[r2SCAN+U+rVV10] TlVAsI6 [P312]: average partial charge on thallium by Bader partitioning = 0.61 e, average partial charge on vanadium by Bader partitioning = 1.23 e, average partial charge on arsenic by Bader partitioning = 0.66 e, average partial charge on iodine by Bader partitioning = -0.42 e
[r2SCAN+rVV10] La12Co5Rh [C2/m]: principal EFG component Vzz at the Rh site = -1.94 ×10²¹ V/m², EFG asymmetry parameter η at the Rh site = 0.05
[r2SCAN meta-GGA] Hf2ZrZn [P4/mmm]: ΔEf = -0.1 eV per atom
[r2SCAN shifted to the HSE06 gap with spin–orbit coupling] Fr2KAt3 [P-3m1]: direct absorption onset at α = 1 μm⁻¹ = 2.95 eV, theoretical energy difference ΔE (absorption onset minus band gap) = 0.03 eV, direct absorption onset at α = 10 μm⁻¹ = 4.10 eV, α_direct at λ = 589 nm = 0.00 per μm, ideal solar conversion efficiency of a 0.5 micron thick PV cell without phonon-assisted absorption = 5.0 %